{"compound": "alpha-ThSi2-type lanthanum digermanide", "system": "arsenic substituting for germanium, 1 in 20", "method": "DFT-LDA", "remark": "doubtful: it includes the strain energy of another functional's geometry", "ΔE_sub [eV]": -0.26}
{"compound": "Ta5NbAs3P3", "space_group": "P3m1, trigonal", "system": "carbon substituting for phosphorus (site 1 of 3), 1 in 9", "method": "r2SCAN meta-GGA", "ΔE_sub [eV]": 2.25}
{"compound": "AuAgSn4", "space_group": "C2/m", "system": "Ga substituting for Sn, 1 in 16", "method": "r2SCAN meta-GGA", "ΔE_sub [eV]": -0.09}
{"compound": "Hf2S", "space_group": "P63/mmc", "system": "Nb substituting for Hf, 1 in 16", "method": "vdW-DF-C09", "remark": "doubtful: it includes the strain energy of another functional's geometry", "ΔE_sub [eV]": 0.93}
{"compound": "barium calcium tin selenide (Ba2CaSnSe4)", "space_group": "P2/m, monoclinic", "system": "silver substituting for tin, 1 in 4", "method": "r²SCAN+D3(BJ)", "remark": "doubtful: it includes the strain energy of another functional's geometry", "ΔE_sub [eV]": 1.43}
{"compound": "intermetallic Sc4AgCu2Ga", "space_group": "R-3m, rhombohedral", "system": "palladium substituting for silver, 1 in 4", "method": "r2SCAN meta-GGA", "ΔE_sub [eV]": -1.40}
{"compound": "Hf4S3Se4Te", "space_group": "P3m1, trigonal", "system": "zirconium substituting for hafnium (site 2 of 4), 1 in 12", "method": "optB88-vdW", "remark": "doubtful: it includes the strain energy of another functional's geometry", "ΔE_sub [eV]": 0.01}
{"compound": "ScSi2", "space_group": "C2/c", "system": "Lu substituting for Sc, 1 in 16", "method": "r2SCAN meta-GGA", "ΔE_sub [eV]": 0.11}
{"compound": "intermetallic Ti5Rh3", "space_group": "P4/mmm, tetragonal", "system": "hafnium substituting for titanium (site 1 of 3), 1 in 20", "method": "DFT (PBEsol)", "ΔE_sub [eV]": 0.06}
{"compound": "indium aluminum antimonide (InAl5Sb6)", "space_group": "Pm, monoclinic", "system": "selenium substituting for antimony (site 6 of 6), 1 in 12", "method": "r²SCAN+rVV10", "remark": "doubtful: it includes the strain energy of another functional's geometry", "ΔE_sub [eV]": 0.16}
{"compound": "intermetallic SrLa2Ag2Al7", "space_group": "C2/m, monoclinic", "system": "lead substituting for silver, 1 in 6", "method": "r2SCAN meta-GGA", "ΔE_sub [eV]": 0.80}
{"compound": "AgBi2O3F", "space_group": "P2_1/m, monoclinic", "system": "magnesium substituting for silver, 1 in 4", "method": "DFT-LDA", "remark": "doubtful: it includes the strain energy of another functional's geometry", "ΔE_sub [eV]": -2.99}
{"compound": "hcp silver", "space_group": "P6_3/mmc, hexagonal", "system": "substitutional tantalum, 1 in 36", "method": "r2SCAN meta-GGA", "ΔE_sub [eV]": 2.37}
{"compound": "Ca3N", "space_group": "P63/mcm", "system": "O substituting for N, 1 in 6", "method": "HSE06 hybrid DFT", "remark": "doubtful: it includes the strain energy of another functional's geometry", "ΔE_sub [eV]": -3.42}
{"compound": "NaCl-type magnesium selenide", "system": "carbon substituting for selenium, 1 in 27", "method": "r²SCAN+D3(BJ)", "remark": "doubtful: it includes the strain energy of another functional's geometry", "ΔE_sub [eV]": 6.84}
{"compound": "SrHOBr", "space_group": "C2/m, monoclinic", "system": "sulfur substituting for oxygen, 1 in 8", "method": "r2SCAN meta-GGA", "ΔE_sub [eV]": 3.02}
{"compound": "plutonium osmium boride (PuOsB4)", "space_group": "Cmmm, orthorhombic", "system": "cobalt substituting for osmium, 1 in 4", "method": "DFT (PBEsol)", "remark": "not the ground state", "ΔE_sub [eV]": -0.07}
{"compound": "WMoSeTe3", "space_group": "P3m1, trigonal", "system": "bismuth substituting for molybdenum (site 1 of 2), 1 in 6", "method": "r2SCAN meta-GGA", "remark": "doubtful: it includes the strain energy of another functional's geometry", "ΔE_sub [eV]": 3.97}
{"compound": "intermetallic Sr2Ag5Al3", "space_group": "C222, orthorhombic", "system": "lithium substituting for silver (site 4 of 4), 1 in 15", "method": "DFT (PBEsol)", "ΔE_sub [eV]": 0.13}
{"compound": "alpha-BiSeO3Cl", "system": "tellurium substituting for selenium, 1 in 4", "method": "AM05", "remark": "doubtful: it includes the strain energy of another functional's geometry", "ΔE_sub [eV]": -0.60}
{"compound": "Sc2AsS", "space_group": "R-3m, rhombohedral", "system": "lanthanum substituting for scandium, 1 in 14", "method": "DFT (PBEsol)", "ΔE_sub [eV]": 0.31}
{"compound": "molybdenum diphosphide (MoP2)", "space_group": "Cmc2_1, orthorhombic", "system": "cadmium substituting for molybdenum, 1 in 12", "method": "DFT (PBEsol)", "ΔE_sub [eV]": 4.41}
{"compound": "zinc blende ZnS", "system": "tellurium substituting for sulfur, 1 in 16", "method": "DFT-LDA", "remark": "doubtful: it includes the strain energy of another functional's geometry", "ΔE_sub [eV]": 1.62}
{"compound": "silicon disulfide (SiS2)", "space_group": "P2_1/c, monoclinic", "system": "indium substituting for silicon, 1 in 12", "method": "rVV10", "ΔE_sub [eV]": 1.93}